Q: What does DFT-PBEsol give for a HfIrCoIn(110) slab (F-43m) (9.0 Å film)?
A: The mean nearest-neighbor separation is 2.603 Å, the separation of the film's two opposite outermost atomic planes is 7.361 Å and the min. internuclear distance is 2.514 Å.

Q: What does DFT (r2SCAN) give for a Hf4C2AsTe(11-20) slab (P-6m2) (3.4 Å film)?
A: The mean nearest-neighbor separation is 2.316 Å, the separation of the film's two opposite outermost atomic planes is 3.836 Å and the min. internuclear distance is 2.143 Å.

Q: What does hybrid DFT (HSE06) give for a CdInAsS(11-20) slab (R3m) (6.3 Å film)?
A: The mean nearest-neighbor separation is 2.533 Å, the separation of the film's two opposite outermost atomic planes is 4.867 Å and the min. internuclear distance is 2.459 Å.

Task: estimate the DFT (r2SCAN) result for a Ta4W5Mo(110) slab (P4/mmm) (9.0 Å film).
Answer: mean nearest-neighbor separation 2.715 Å, separation of the film's two opposite outermost atomic planes 6.753 Å and min. internuclear distance 2.650 Å

Q: What does DFT (r2SCAN) give for an Y2Ni3Cu(10-10) slab (P6_3/mmc) (8.8 Å film)?
A: The mean nearest-neighbor separation is 2.554 Å, the separation of the film's two opposite outermost atomic planes is 7.664 Å and the min. internuclear distance is 2.379 Å.

Q: What does DFT (r2SCAN) give for a La2IrPd(110) slab (Fm-3m) (5.0 Å film)?
A: The mean nearest-neighbor separation is 2.801 Å, the separation of the film's two opposite outermost atomic planes is 2.710 Å and the min. internuclear distance is 2.754 Å.

Task: estimate the DFT-PBEsol result for a (110) film of PdAu8 (about 12 Å thick ({100} on the underlying cubic axes), with Cu for the outermost Au).
Answer: mean nearest-neighbor separation 2.643 Å, thickness excluding van der Waals radii 9.315 Å and separation between a replacement atom and the closest atom in the rest of the thin film 2.536 Å

Task: estimate the DFT (r2SCAN) result for an Au2AgCuIn(11-20) slab (R3m) (5.9 Å film).
Answer: mean nearest-neighbor separation 2.610 Å, separation of the film's two opposite outermost atomic planes 5.829 Å and min. internuclear distance 2.428 Å